First-principles data

compound & case & method & remark & reacting H-Cl distance at the transition state [Å] & reacting Mo-O distance at the transition state [Å] & reacting O-H distance at the transition state [Å] & reacting Mo-Cl distance at the transition state [Å] \\
\hline
amorphous SiO2 with 4.1 OH/nm² & reaction O-H* + MoCl5 → O-MoCl4* + HCl at a full inhibitor layer of bis(dimethylamino)dimethylsilane (bound by SiMe2(NMe2)2 + H* → SiC4H12N* + C2H7N; 2.1 per nm²), less one molecule per cell,, slab cell with a surface area of 1.45 nm² & r2SCAN+rVV10 & one patch of a glass that a learned potential made; the reference layer relaxed to a lower form; the slab has a lower form & 1.41 & 2.04 & 1.42 & 2.68 \\